Simulation summary

Calculations on substitutional phosphorus on the sulfur site (P$_{\mathrm{S}}$) in ordered Cs$_{0.5}$Li$_{1.5}$S in P-3m1 (1 of 12 replaced) with r²SCAN yield a net spin moment of the cell of 1 μB and a largest spin moment on one atom of 0.347 μB.

Calculations on a (001) film of CdO (about 12 Å thick, with Sr for the outermost Cd) with r²SCAN yield an electron affinity of 1.9 eV.

Calculations on ordered NiGe$_{0.5}$Si$_{0.5}$ in P2$_1$ with SevenNet-0 (machine-learned potential) yield a formation energy of -0.3 eV per atom.

With GGA-PBE, we obtain for S substituting for C in TiTaC2 in R-3m (25% S) a density of states within about 0.4 eV of the Fermi level of 0.553 states/eV per atom.

Calculations on substitutional carbon on the nitrogen site (C$_{\mathrm{N}}$) (site 3 of 3) in In$_5$AlN$_6$ in P-4m2 (with 8.33% carbon) with GGA-PBE (remark: doubtful: the moment doesn't fit the electron count, so bands are partly filled on this k-mesh) yield a computed gap between filled and empty levels of 0.000 eV.

With PBE+D3(BJ), we obtain for RbK3Se2Br6Cl6 in R3m a formation energy of -1.2 eV per atom.

Calculations on the wurtzite Si$_{0.5}$Ge$_{0.5}$ (11-20) surface (d$_{slab}$ = 7.8 Å, hydrogen termination) with GGA-PBEsol yield a distance between the film's outermost nuclei other than H of 5.819 Å and a shortest distance between two atoms other than H of 2.389 Å.

Calculations on GeCrTe3 in R-3 with LDA (remark: doubtful) yield a hole mass (harmonic mean over directions) of 0.338 m_e.

Experiment gives CdS (P63mc) an electron affinity of 4.5 eV. Calculations on the wurtzite cadmium(II) sulfide (11-20) surface in P6$_3$mc (4.1 Å slab) with PBE0@PBE yield an electron affinity of 3.2 eV.

Calculations on Tl$_2$Ga$_2$SeTe$_3$ in Pma2 with HSE06 yield a computed band gap of 0.7 eV.

Calculations on a 2D form of GeSb$_2$Se$_4$ in R3m (1 monolayer) with rev-vdW-DF2 (remark: doubtful) yield a cleavage energy of 0.4 J/m².

Calculations on the cubic boron nitride (110) surface (19.1 Å slab) with LDA (remark: doubtful: it includes the strain energy of another functional's geometry) yield a surface energy of 3.4 J/m².

With MEAM (force field), we obtain for MnFeNi$_2$ in I-4m2 an elastic constant C44 of 79.02 GPa.

Calculations on the MnNiAl$_2$ (110) surface in P4/mmm (3.9 Å slab) with rev-vdW-DF2 (remark: doubtful: it includes the strain energy of another functional's geometry) yield a surface energy of 2.0 J/m².

With PBE+D3(BJ), we obtain for BiSb3Se2Te4 in Cm a mean spacing of the layers of 9.786 Å.

Calculations on the ScInO$_3$ (11-20) surface in R-3 (10.7 Å slab) with LDA yield an electron affinity of 4.5 eV.

With GGA-PBE, we obtain for a neutral tin antisite on the magnesium site (Sn$_{\mathrm{Mg}}$) in a sheet of SnMgTiTe$_4$ (28 atoms per supercell, pure elements as reference) a formation energy of 0.6 eV.

With GGA-PBEsol, we obtain for a (10-10) surface slab of AlCu (~7 Å thick ({211} of the parent cubic lattice), outermost Cu replaced by Ru) a work function of 4.3 eV.

With GGA-PBE, we obtain for the (001) surface of TiN (titanium mononitride) (4.2 Å slab) a surface energy of 1.3 J/m².

Calculations on ordered Cd$_{0.5}$Zn$_{0.5}$Te in P3m1 with PBE+D3(BJ) (remark: doubtful: it includes the strain energy of another functional's geometry) yield a formation energy of -0.2 eV per atom.

Calculations on Ti$_6$CN$_5$ in P2/m with SevenNet-l3i5 (machine-learned potential) yield a bulk modulus of 285 GPa.

Calculations on ScGaO$_3$ in C2/m with SevenNet-l3i5 (machine-learned potential) (remark: without LO-TO splitting) yield a highest zone-center phonon frequency of 692 cm⁻¹.

Experimentally, TiB (Pnma) has a formation enthalpy of -160.25 kJ/mol (298 K). With LDA, we obtain for TiB (titanium monoboride) in Pnma a formation energy of -0.9 eV per atom.

Calculations on GaScAl$_2$B$_2$N$_6$ in Cm with vdW-DF-cx (remark: doubtful: it includes the strain energy of another functional's geometry) yield a formation energy of -1.2 eV per atom.

Calculations on the (001) surface of Na$_3$AsS$_4$ (sodium thioarsenate) in P-42$_1$c (7.2 Å slab) with HSE06@PBE yield an electron affinity of 3.7 eV.

Calculations on a neutral indium monovacancy (V$_{\mathrm{In}}$) in YSc$_2$InN$_4$ in I-4m2 (supercell size: 32 atoms) with GGA-PBEsol (remark: doubtful) yield a net spin moment of the cell of 0.192 μB and a largest spin moment on one atom of 0.027 μB.

Calculations on substitutional vanadium on the niobium site (next to 4 S and 2 Se) in NbWSSe$_3$ in Pmm2 (1 of 4 replaced) with r2SCAN+rVV10 (remark: doubtful: the cells may differ in a second way, such as a distortion that only some of them made, so their differences needn't come from the stated change) yield a density of states within about 0.4 eV of the Fermi level of 0.368 states/eV per atom.

Calculations on Sn3PtSe2S6 in R-3m with HSE06@PBE yield a computed band gap of 1.2 eV.

With LDA, we obtain for the (11-20) surface of Al2PAs in P3m1 (5.9 Å film) a mean distance to the nearest neighbour of 2.349 Å, a distance between the film's outermost nuclei of 4.423 Å and a shortest distance between two atoms of 2.299 Å.

Experiment gives bulk Pd0.5Co0.5 (alloy) a band gap of 0 eV (metallic, no gap). With GGA-PBE, we obtain for the CoPd (10-10) surface in R-3m (3.9 Å slab) a computed band gap of 0.0 eV.

With GGA-PBE, we obtain for Pd$_3$PtGe$_2$Si$_2$ in Pm a density of states within about 0.4 eV of the Fermi level of 0.280 states/eV per atom and an energy of mixing from Pd2GeSi and Pt2GeSi in the Pmn21 structure of -3.668 meV/atom.

Calculations on In2CS in P3m1 (under +1% of biaxial strain in the (0001) plane (on the ordered crystal's own axes)) with GGA-PBEsol yield a lattice constant a of 3.828 Å and a lattice constant c of 6.588 Å.